[HSE06 on r2SCAN geometries] amorphous InGaZnO4 (cooled at 3 K/ps), Zn atom (bonded to 4 O; 2.54 Å from the defect) at interstitial H (charge -1; as a hydroxyl; nearest metals Ga at 2.5 Å, Zn at 2.5 Å, In at 2.6 Å, In at 2.6 Å and Zn at 3.3 Å) (remark: such values missed their lab check; a learned potential made the glass; it may ionize in a larger cell; metals trap two of the electrons, and in HSE06 such forms are almost never as stable as charge +1): ⁶⁷Zn quadrupolar coupling constant C_Q = 25.7 MHz
[LAK on r2SCAN geometries] amorphous In-Zn oxide (In:Zn = 1:2), Zn atom (bonded to 4 O; 2.32 Å from the defect) at interstitial H (charge -1; as a hydroxyl; nearest metals Zn at 2.3 Å, Zn at 2.4 Å, Zn at 2.5 Å, In at 2.8 Å and Zn at 3.0 Å) (remark: such values missed their lab check; a learned potential made the glass; metals trap two of the electrons, and in HSE06 such forms are almost never as stable as charge +1): ⁶⁷Zn quadrupolar coupling constant C_Q = -20.6 MHz
[r2SCAN] a-In–Ga–Zn–O with cation ratio In:Ga:Zn = 2:1:2, Zn atom (bonded to 4 O; 2.25 Å from the defect) at an O vacancy holding one H (charge -1; as H on metal; the missing O was bonded to 3 In and 1 Ga; nearest metals Ga at 1.6 Å, In at 2.2 Å, In at 2.4 Å, In at 2.5 Å and Ga at 3.4 Å) (remark: such values missed their lab check; a learned potential made the glass; the structure isn't a minimum in HSE06; it may ionize in a larger cell; metals trap two of the electrons, and in HSE06 such forms are almost never as stable as charge +1): ⁶⁷Zn quadrupolar coupling constant C_Q = 29.0 MHz, EFG asymmetry parameter η = 0.35
[r2SCAN] non-crystalline In-Zn oxide of metal composition In:Zn = 1:3, Zn atom (bonded to 4 O; 3.18 Å from the defect) at interstitial H (charge -1; as H on metal; nearest metals Zn at 1.7 Å, Zn at 1.7 Å, Zn at 2.9 Å, In at 2.9 Å and Zn at 3.1 Å) (remark: such values missed their lab check; a learned potential made the glass; usually not the lowest form at this charge): ⁶⁷Zn quadrupolar coupling constant C_Q = 36.2 MHz, EFG asymmetry parameter η = 0.41